Sc2Ti2O7 (C2/m); DFT-HSE06; calculated energy band gap: 5.43 eV